Calculated properties

formula & symmetry & method & density [g/cm³] & energy above competing phases [meV/atom] & cohesive energy [eV/atom] \\
\hline
KScSe2 & R-3m & r2SCAN & 3.84 & -131 & 4.36 \\